the study of a defect (r2SCAN+rVV10, against HSE06's band edges) run on monoclinic BiSb₇Te₁₂ (#12), palladium substitutional on antimony finished: energy of formation of the defect with the Fermi energy at the gap centre, in the growth limit that favours it = 0.80 eV
r2SCAN meta-GGA run on Ca2SiS4 (Pnma) finished: calculated density = 2.27 g/cm³, signed distance to the hull of all other phases (positive above) = -40 meV per atom, atomisation energy per atom = 4.72 eV per atom
r2SCAN meta-GGA run on CaRhAu (Imma) finished: shear modulus of elasticity = 46 GPa, modulus of elasticity = 122 GPa
HSE06 hybrid DFT run on tetragonal Nb₄Ni₅Sn₅ (#82) finished: theoretical minimum vertical gap between the valence and conduction bands = 0.92 eV, theoretical band gap with SOC = 0.68 eV
an optimally tuned hybrid (PBE-based) run on orthorhombic AlAsCdSe (#29) finished: tuned fraction of short-range exact exchange = 30.8 %, spread Ω of the Wannier function used in the optimal tuning = 3.41 Å²
r2SCAN meta-GGA run on trigonal AuIn₂Ni(022̄1) slab (#164), spin-unpolarized finished: work function = 4.2 eV
r2SCAN+rVV10 run on monoclinic Ag₂HgSeSiTe₃ (#8) (remark: with most of the surface rearranged) finished: particle elongation (Gibbs–Wulff construction) = 1.02, flatness of the Wulff polyhedron = 1.13, relative area of the most exposed facet family in the Wulff construction = 25 %, sphericity (Wulff construction) = 0.94
r2SCAN meta-GGA run on orthorhombic BiGdSe₃ (#62) finished: bulk modulus = 37 GPa
r2SCAN meta-GGA run on orthorhombic GeIrTi(112) slab (#62) finished: surface energy σ = 1.7 J/m²
r2SCAN+rVV10 run on orthorhombic Ba₆Mn₅O₁₆ (#64) finished: bulk modulus = 108 GPa
r2SCAN meta-GGA run on tetragonal C₅Hf₄Nb (#139) finished: V/N = 12 Å3/atom
r2SCAN0 run on Sr16ZrSi7O32 (P1), no spin finished: ΔHf = -3.3 eV per atom